r2SCAN run on rhombohedral Ag6SbAsS6 (R3) finished: average volume of silver atoms by Bader partitioning = 21.0 Å^3, average volume of antimony atoms by Bader partitioning = 25.1 Å^3, average volume of arsenic atoms by Bader partitioning = 20.5 Å^3, average volume of sulfur atoms by Bader partitioning = 23.5 Å^3
r2SCAN run on La2Ni2Cu3 (C2/m) finished: average volume of lanthanum atoms by Bader partitioning = 23.2 Å^3, average volume of nickel atoms by Bader partitioning = 17.0 Å^3, average volume of copper atoms by Bader partitioning = 17.7 Å^3
r2SCAN run on PrCoC2 (Cc) finished: average volume of praseodymium atoms by Bader partitioning = 18.0 Å^3, average volume of cobalt atoms by Bader partitioning = 12.9 Å^3, average volume of carbon atoms by Bader partitioning = 10.9 Å^3
r2SCAN run on ZrAlSb2 (Amm2) finished: average volume of zirconium atoms by Bader partitioning = 16.0 Å^3, average volume of aluminum atoms by Bader partitioning = 12.7 Å^3, average volume of antimony atoms by Bader partitioning = 31.6 Å^3
r2SCAN run on monoclinic CsSb2F7 (C2/c) finished: average volume of cesium atoms by Bader partitioning = 35.0 Å^3, average volume of antimony atoms by Bader partitioning = 19.7 Å^3, average volume of fluorine atoms by Bader partitioning = 15.5 Å^3
r2SCAN+U run on Cs4PaU3O12 (Im-3m) finished: average volume of cesium atoms by Bader partitioning = 27.6 Å^3, average volume of protactinium atoms by Bader partitioning = 15.8 Å^3, average volume of uranium atoms by Bader partitioning = 15.5 Å^3, average volume of oxygen atoms by Bader partitioning = 14.0 Å^3
r2SCAN+rVV10 run on triclinic PuSe2IBr (P-1) finished: average volume of plutonium atoms by Bader partitioning = 19.6 Å^3, average volume of selenium atoms by Bader partitioning = 31.3 Å^3, average volume of iodine atoms by Bader partitioning = 45.3 Å^3, average volume of bromine atoms by Bader partitioning = 35.6 Å^3
r2SCAN+rVV10 run on tetragonal C8H16Cu4I4S4 (P4/n) finished: average volume of copper atoms by Bader partitioning = 13.7 Å^3, average volume of carbon atoms by Bader partitioning = 8.7 Å^3, average volume of hydrogen atoms by Bader partitioning = 6.1 Å^3, average volume of sulfur atoms by Bader partitioning = 21.9 Å^3, average volume of iodine atoms by Bader partitioning = 45.6 Å^3
r2SCAN run on orthorhombic RhZnGa (Pmmm) finished: average volume of rhodium atoms by Bader partitioning = 18.7 Å^3, average volume of zinc atoms by Bader partitioning = 15.4 Å^3, average volume of gallium atoms by Bader partitioning = 15.9 Å^3
r2SCAN run on tetragonal Ba2InO3F (P4/nmm) finished: average volume of barium atoms by Bader partitioning = 24.5 Å^3, average volume of indium atoms by Bader partitioning = 11.6 Å^3, average volume of oxygen atoms by Bader partitioning = 14.7 Å^3, average volume of fluorine atoms by Bader partitioning = 16.9 Å^3
r2SCAN run on orthorhombic Sc5Mg2Fe2 (Cmce) finished: average volume of scandium atoms by Bader partitioning = 15.4 Å^3, average volume of magnesium atoms by Bader partitioning = 31.6 Å^3, average volume of iron atoms by Bader partitioning = 27.6 Å^3
r2SCAN run on monoclinic Y2NiP (P21/m) finished: average volume of yttrium atoms by Bader partitioning = 16.4 Å^3, average volume of nickel atoms by Bader partitioning = 22.7 Å^3, average volume of phosphorus atoms by Bader partitioning = 25.9 Å^3
r2SCAN run on tetragonal Pd7InP2 (I4/mmm) finished: average volume of palladium atoms by Bader partitioning = 16.3 Å^3, average volume of indium atoms by Bader partitioning = 15.0 Å^3, average volume of phosphorus atoms by Bader partitioning = 12.8 Å^3
r2SCAN run on SrRh2P2 (I4/mmm) finished: average volume of strontium atoms by Bader partitioning = 18.7 Å^3, average volume of rhodium atoms by Bader partitioning = 16.9 Å^3, average volume of phosphorus atoms by Bader partitioning = 19.9 Å^3
r2SCAN run on La2Ni4AlGe3 (P-4m2) finished: average volume of lanthanum atoms by Bader partitioning = 20.5 Å^3, average volume of nickel atoms by Bader partitioning = 16.2 Å^3, average volume of aluminum atoms by Bader partitioning = 9.7 Å^3, average volume of germanium atoms by Bader partitioning = 18.5 Å^3
r2SCAN run on orthorhombic cesium perchlorate (Pnma) finished: average volume of cesium atoms by Bader partitioning = 36.1 Å^3, average volume of chlorine atoms by Bader partitioning = 5.5 Å^3, average volume of oxygen atoms by Bader partitioning = 17.9 Å^3
r2SCAN+rVV10 run on trigonal AuSb4Te7 (P-3m1) finished: average volume of gold atoms by Bader partitioning = 23.0 Å^3, average volume of antimony atoms by Bader partitioning = 25.5 Å^3, average volume of tellurium atoms by Bader partitioning = 35.3 Å^3
r2SCAN run on ScPd5Au2 (Pbam) finished: average volume of scandium atoms by Bader partitioning = 9.7 Å^3, average volume of palladium atoms by Bader partitioning = 16.2 Å^3, average volume of gold atoms by Bader partitioning = 18.4 Å^3
r2SCAN run on cubic Nb3Co3N (Fd-3m) finished: average volume of niobium atoms by Bader partitioning = 13.9 Å^3, average volume of cobalt atoms by Bader partitioning = 12.8 Å^3, average volume of nitrogen atoms by Bader partitioning = 9.7 Å^3
r2SCAN run on tetragonal Zr2Ni9Cu (P4/mmm) finished: average volume of zirconium atoms by Bader partitioning = 11.9 Å^3, average volume of nickel atoms by Bader partitioning = 12.3 Å^3, average volume of copper atoms by Bader partitioning = 10.8 Å^3
r2SCAN run on Hf5Pd9P7 (Amm2) finished: average volume of hafnium atoms by Bader partitioning = 12.9 Å^3, average volume of palladium atoms by Bader partitioning = 16.3 Å^3, average volume of phosphorus atoms by Bader partitioning = 16.5 Å^3
r2SCAN run on BaSrAuGeSi2 (Fmmm) finished: average volume of barium atoms by Bader partitioning = 26.5 Å^3, average volume of strontium atoms by Bader partitioning = 20.6 Å^3, average volume of gold atoms by Bader partitioning = 30.8 Å^3, average volume of germanium atoms by Bader partitioning = 27.3 Å^3, average volume of silicon atoms by Bader partitioning = 23.9 Å^3
r2SCAN run on pyrite-type stannic oxide (Pa-3) finished: average volume of tin atoms by Bader partitioning = 9.9 Å^3, average volume of oxygen atoms by Bader partitioning = 11.7 Å^3
r2SCAN run on monoclinic FrLi3S2 (C2/m) finished: average volume of francium atoms by Bader partitioning = 42.4 Å^3, average volume of lithium atoms by Bader partitioning = 3.7 Å^3, average volume of sulfur atoms by Bader partitioning = 40.9 Å^3